Q: What does DFT-r2SCAN give for Ca5Al intermetallic (Pnma, no. 62)?
A: The magnetic moment is 0.07 μ_B/atom.

Q: What does DFT-HSE06 give for matlockite-type BaClH?
A: The magnetic moment is 0.00 μ_B/atom.

Task: estimate the DFT-r2SCAN result for C15 LaOs2 (Fd-3m).
Answer: magnetic moment 0.00 μ_B/atom

Task: estimate the DFT-r2SCAN result for LaCu2Ga5 (Immm).
Answer: magnetic moment 0.00 μ_B/atom

Q: What does DFT-r2SCAN give for TiFe2B4 (titanium iron boride) (Immm, no. 71) (remark: the magnetic order is undecided)?
A: The magnetic moment is 0.63 μ_B/atom.

Task: estimate the DFT-r2SCAN result for Ga6S7 (P21/m).
Answer: magnetic moment 0.00 μ_B/atom

Q: What does DFT-r2SCAN give for Ti4CrGe3 (titanium chromium germanide) (I4/mcm, no. 140)?
A: The magnetic moment is 0.00 μ_B/atom.

Task: estimate the DFT-r2SCAN result for HgThV2O8 (mercury thorium vanadium oxide) (I-4m2, no. 119).
Answer: magnetic moment 0.00 μ_B/atom